DFT results

A neutral Al antisite on the Ga site in CuAu-I Al0.5Ga0.5As (64-atom supercell, referenced to the pure elements) was studied in DFT (PBE), where its defect formation energy equals -0.29 eV.